{"compound": "tetragonal Sr2TiSnO6", "space_group": "P4/mcc", "method": "PBE+U", "remark": "doubtful: it includes the strain energy of another functional's geometry", "relative energy vs. I4/m ordering [meV per atom]": 8.802}
{"compound": "tetragonal Ba2ZrSnO6", "space_group": "P4/mmm", "system": "P4/mmm order with 67% unlike pairs", "method": "PET-OMat-S (machine-learned potential)", "relative energy vs. I4/m ordering [meV per atom]": 6.438}
{"compound": "Sr2TiRuO6", "space_group": "P4/mcc", "method": "DFT-PBE", "remark": "doubtful", "relative energy vs. I4/m ordering [meV per atom]": 6.576}
{"compound": "tetragonal Sr2HfSnO6", "space_group": "P4/mbm", "method": "DFT-PBE", "remark": "doubtful: it includes the strain energy of another functional's geometry", "relative energy vs. I4/m ordering [meV per atom]": 6.431}
{"compound": "Sr2TiIrO6", "space_group": "P4/mcc", "method": "DFT-r2SCAN", "remark": "doubtful: it includes the strain energy of another functional's geometry", "relative energy vs. I4/m ordering [meV per atom]": 18.15}
{"compound": "Sr2MgWO6", "space_group": "P4/mbm", "method": "WC", "remark": "doubtful: it includes the strain energy of another functional's geometry", "relative energy vs. I4/m ordering [meV per atom]": 182.2}